* alpha-cristobalite SiO2 (101) surface carrying 4.9 × 10¹⁴ single silanols/cm², band of the O-H stretch of weakly hydrogen-bonded OH bonded to Si (the lower in wavenumber of 2 such; one mode per cell) at the reacting site before the step O-HfCl3* + O → O-HfOCl2* + Cl (earlier: HfCl4 binds at O-H and loses Cl as HCl), 1.6 nm² per periodic cell: r2SCAN+rVV10 (remark: such values missed their lab check in r2SCAN+rVV10) harmonic wavenumber 3706 cm-1, harmonic wavenumber with D in place of H 2699 cm-1